amorphous InGaZnO4 quenched at 270 K/ps, O atom (neighbours Ga at 1.93 Å (which has 4 O), Ga at 2.00 Å (6 O), In at 2.23 Å (5 O), In at 2.55 Å (5 O); 2.48 Å from the defect) at an O vacancy (charge 0; the missing O was bonded to 1 In, 1 Ga and 2 Zn; nearest metals Zn at 1.8 Å, Ga at 1.9 Å, In at 2.0 Å, Zn at 2.5 Å and Zn at 3.7 Å) by LAK with a full core hole on r²SCAN geometries (remark: such values missed their lab check; a learned potential made the glass) → O K-edge onset energy relative to that of the same atom in the defect-free cell -0.66 eV, ΔE_centroid (O K-edge XAS, relative to the same atom without the defect) -0.42 eV